Computed values

Y(In) in bixbyite diindium trioxide [Ia-3] (charge +1, spin 1/2, on the In site with 6 O at a mean 2.19 Å, about C2 symmetry, nucleus: In with 6 O at 2.12 to 2.23 Å, 4.96 Å from the atom with the most spin, mean of 2 alike) was studied in r2SCAN on HSE06 geometries (remark: the isotropic part lacks core polarization), where its isotropic hyperfine coupling constant a_iso for ¹¹⁵In equals -19.0 MHz and its ¹¹⁵In anisotropic HF coupling A_aniso (A∥ = A_iso + 2A_aniso) equals 0.59 MHz.
Within HSE06, the V(In)–Hf(In) pair in indium gallium zinc oxide (InGaZnO4) [P2/m] (Ga and Zn ordered in rows, charge -1, spin 1/2, on the In site with 6 O at a mean 2.19 Å and the In site with 6 O at a mean 2.19 Å, about C1 symmetry, nucleus: In with 6 O at 2.13 to 2.21 Å, 5.06 Å from the atom with the most spin) (remark: the isotropic part lacks core polarization) is found to have an isotropic hyperfine coupling constant a_iso for ¹¹⁵In of -6.04 MHz and a ¹¹⁵In anisotropic HF coupling A_aniso (A∥ = A_iso + 2A_aniso) of 0.27 MHz.